First-principles data

Compound; Space group; System; Functional; Result
tetragonal TiSnTe; P4/nmm, tetragonal; (001) face, slab: large; the study of adsorption in BEEF-vdW (on RPBE's structures); standard deviation of the chlorine adsorption energy over the BEEF-vdW ensemble 0.17 eV
orthorhombic OsAl6; Cmcm, orthorhombic; (111) face, slab: large; the study of adsorption in BEEF-vdW (on RPBE's structures); "standard deviation of the chlorine adsorption energy over the BEEF-vdW ensemble 0.20 eV; BEEF-vdW ensemble standard deviation of the OH adsorption energy 0.29 eV; BEEF-vdW ensemble spread of the difference between the Cl* and OH* binding energies 0.13 eV"